Computed values

[r²SCAN] InGaZnO₄ in the amorphous state, Ga atom (bonded to 5 O; to 6 O without the defect; 2.54 Å from the defect) at an O vacancy (charge +2; the missing O was bonded to 1 In, 2 Ga and 1 Zn; nearest metals Ga at 2.3 Å, In at 2.4 Å, Ga at 2.5 Å, Ga at 2.8 Å and Zn at 2.9 Å) (remark: not checked against measurements; a learned potential made the glass; without the cell's charged background, about 0.2 eV higher per unit of positive charge; with the core hole its sign may differ): initial-state contribution to the Ga 1s binding energy shift from the average over Ga atoms in the defect-free film = 0.44 eV, initial-state Ga 1s core-level binding energy shift relative to the same atom in the defect-free structure = 0.26 eV